DFT results

TaNbGe in Pnma by r²SCAN -> volume-normalised absorption cross-section of a small spherical particle in water over 400–700 nm 12 μm²/μm³, volume-normalised absorption cross-section of a small spherical particle in water over 700–1350 nm 4.2 μm²/μm³
La3RhPd2InSn2 in Amm2 by r²SCAN -> L* 75, CIELAB red-green coordinate a* 0.00, b* (CIELAB color) 2, chroma C* 2
EuMg5Sb4 in P-3m1 by r2SCAN+rVV10 -> magnetic moment 0.70 μ_B/atom
CaRuAl4Si2 in P4/mmm by r²SCAN -> Ca 3d projected DOS at the Fermi level (states/eV per Ca atom) 0.17, Ru 4d projected DOS at the Fermi level (states/eV per Ru atom) 0.40, Al 3p projected DOS at the Fermi level (states/eV per Al atom) 0.19, Si 3p projected DOS at the Fermi level (states/eV per Si atom) 0.18
Y2MnRu3 in P63/mmc by r²SCAN -> magnetic moment 0.40 μ_B/atom
La4BiAs3 in Pmmm by r2SCAN+rVV10 -> zz component of the Bi electric-field-gradient tensor in its principal axis system -5.82 ×10²¹ V/m², asymmetry parameter η of the Bi EFG tensor 0.76, modulus of the bismuth nuclear quadrupole coupling e²Qq/h 59.4 MHz, highest ν_NQR(Bi) 9.42 MHz
Ca2MnN2 in C2/m by r²SCAN -> largest magnetic moment from the spin density integrated over an atomic sphere 2.07 Bohr magnetons
BaSnOS in Pbcm by r2SCAN+rVV10 -> formation energy -1.92 eV atom⁻¹
TaFe4Ga in F-43m by r²SCAN -> interband contribution to ε_2 at 3 eV 19, interband contribution to ε_2 at 5 eV 10
Ba8Bi4O3 in I4/mmm by HSE -> computed E_g 0.00 eV
NpPO4 in P2_1/c by r2SCAN+U -> saturation magnetization 0.31 T
AgInSe2 in R3m by r2SCAN+rVV10 -> mean Bader effective charge Q_B of Ag 0.29 e, mean Bader effective charge Q_B of In 1.09 e, mean Bader effective charge Q_B of Se -0.69 e
WMoTe2Se2 in P3m1 by r2SCAN+rVV10 -> per-atom electron population of the occupied Te(5p) states 4.1, centroid of the occupied Te 5p PDOS (E_VBM = 0) -3.25 eV, per-atom electron population of the occupied Se(4p) states 4.2, centroid of the occupied Se 4p PDOS (E_VBM = 0) -3.91 eV
C15H12N2O3 in P2_1 by r2SCAN+rVV10 -> G-modulus 5.1 GPa, elastic modulus 13.3 GPa, Poisson's ratio (μ) 0.30, D_calc 1.40 g/cm³, bulk modulus −V(∂P/∂V) 10.9 GPa, universal anisotropy index A^U 0.38
La3In in I4/mmm by r²SCAN -> bandwidth of hyperbolic dispersion 0.00 eV, average interband dielectric loss factor ε″ over the 800–2500 nm band 47
C6H10CoO6 in C2/c by r2SCAN+U+rVV10 -> zz component of the Co electric-field-gradient tensor in its principal axis system 9.96 ×10²¹ V/m², asymmetry parameter η of the Co EFG tensor 0.63, modulus of the cobalt nuclear quadrupole coupling e²Qq/h 101 MHz, highest ν_NQR(Co) 20.8 MHz